Calculated properties

When rhombohedral Sc$_{2}$InGaO$_{6}$ in R3 (-0.75% (0001) biaxial strain) is calculated with DFT (PBE), the calculated band gap is 3.85 eV.